SiO₂ (010) (space group No. 9), 4.4 Å thick layer
functional: r2SCAN
IP: 8.7 eV
measured: SiO2 (amorphous): ionisation energy 9.4 eV